Calculated properties

At the RPBE level, an atomically thin sheet of BrClN2Zr2 (remark: doubtful) shows a conduction band minimum below the vacuum level of 4.88 eV.

According to LDA, an atomically thin sheet of ClNZr (uniaxially strained in-plane by -0.75%, normal to a shortest lattice vector) has a conduction band minimum below the vacuum level of 5.04 eV.

According to HSE06@PBE, an atomically thin sheet of BiSbSe3 has a conduction band minimum below the vacuum level of 4.69 eV.

At the rSCAN level, an atomically thin sheet of GeTe (both in-plane lattice constants changed by -1%) shows a conduction band minimum below the vacuum level of 3.39 eV.